First-principles data

Compound & Symmetry & Functional & G-modulus [GPa] & Young's modulus [GPa] \\
\hline
Mg2NiO4 & Cmmm & r2SCAN+U & 98 & 237 \\